Calculated properties

Q: What does r2SCAN give for CoHfPt2 [I4/mmm] (remark: doubtful: it includes the strain energy of another functional's geometry)?
A: The formation energy is -0.87 eV/atom.

Q: What does HSE06 give for Zr2Nb2CN [P4mm]?
A: The formation energy is -0.71 eV/atom.

Task: estimate the r2SCAN result for wurtzite CdO (remark: doubtful: it includes the strain energy of another functional's geometry).
Answer: formation energy -1.18 eV/atom
Measurements on CdO (fcc, Fm-3m) find a formation enthalpy of -258.2 kJ/mol (298 K).

Task: estimate the PET-MAD-S 1.6 (machine-learned potential) result for Ca2MgPAs [Cmc21].
Answer: formation energy -1.26 eV/atom

Task: estimate the PBEsol result for CuRh3Y2 [R-3m].
Answer: formation energy -0.63 eV/atom

Task: estimate the OFR2 result for Sr2Ba3CdPb2Te8 [C2/m] (remark: doubtful: it includes the strain energy of another functional's geometry).
Answer: formation energy -1.30 eV/atom

Q: What does mBEEF give for CoPTe [P21/c] (remark: doubtful: it includes the strain energy of another functional's geometry)?
A: The formation energy is -0.36 eV/atom.

Task: estimate the PBEsol result for Ti4MoBi [C2/m].
Answer: formation energy -0.14 eV/atom

Task: estimate the SevenNet-l3i5 (machine-learned potential) result for Nb2TaW3 [P4/mmm].
Answer: formation energy -0.11 eV/atom

Task: estimate the r2SCAN result for Hf2MoPtSi2 [Pmc21].
Answer: formation energy -0.85 eV/atom

Q: What does r2SCAN give for GeSc6Te5 [C2/m]?
A: The formation energy is -1.31 eV/atom.

Q: What does r2SCAN give for Mg2NiSi [P63/mmc]?
A: The formation energy is -0.28 eV/atom.

Q: What does HSE06 give for Cd4Hg4TeS7 [P1]?
A: The formation energy is -0.46 eV/atom.

Task: estimate the r2SCAN result for Pd8Cu2In [C2/m].
Answer: formation energy -0.23 eV/atom

Task: estimate the HSE06 result for SSe3Sn4Te4 [Cm] (remark: doubtful: it includes the strain energy of another functional's geometry).
Answer: formation energy -0.21 eV/atom

Q: What does PET-OMAD-S (machine-learned potential) give for Al3In2P5 [R3m]?
A: The formation energy is -0.40 eV/atom.

Q: What does PBEsol give for CuGaBr4 [I-4]?
A: The formation energy is -0.79 eV/atom.

Task: estimate the MACE-MPA-0 (machine-learned potential) result for ZrCoGe [P4/nmm].
Answer: formation energy -0.70 eV/atom

Task: estimate the PET-OMAD-S (machine-learned potential) result for CNTi2W2 [I-4m2].
Answer: formation energy -0.68 eV/atom

Q: What does LDA give for CuIrS2 [P21/m]?
A: The formation energy is -0.37 eV/atom.

Task: estimate the optPBE-vdW result for AlSe2Y4 [Cmcm] (remark: doubtful: it includes the strain energy of another functional's geometry).
Answer: formation energy -1.17 eV/atom

Task: estimate the PET-OMat-S (machine-learned potential) result for Ag2Al4Ni [I4mm].
Answer: formation energy -0.18 eV/atom

Q: What does MACE-MPA-0 (machine-learned potential) give for Mg2PtS4 [Imma]?
A: The formation energy is -0.84 eV/atom.

Task: estimate the r2SCAN result for HfZrSi2O8 [I-4] (remark: doubtful: it includes the strain energy of another functional's geometry).
Answer: formation energy -3.43 eV/atom

Q: What does r2SCAN give for Sb2Sr2Te [I4/mmm]?
A: The formation energy is -1.20 eV/atom.

Q: What does PET-OMat-S (machine-learned potential) give for CoNi3Pt2 [P3m1]?
A: The formation energy is 0.01 eV/atom.

Q: What does r2SCAN give for AuSbSn [Pbca] (remark: doubtful: it includes the strain energy of another functional's geometry)?
A: The formation energy is -0.12 eV/atom.

Task: estimate the PBEsol result for Al2C2Cr3W [P3m1].
Answer: formation energy -0.18 eV/atom

Task: estimate the WC result for AlLi2Pd6Pt3 [C2/m] (remark: doubtful: it includes the strain energy of another functional's geometry).
Answer: formation energy -0.41 eV/atom

Q: What does PBEsol give for Ag3Cu7 [Pmmm]?
A: The formation energy is 0.05 eV/atom.

Q: What does PBEsol give for As2In6NP3 [Cm]?
A: The formation energy is -0.07 eV/atom.

Q: What does SevenNet-0 (machine-learned potential) give for F4O2OsRb2 [C2/m]?
A: The formation energy is -2.05 eV/atom.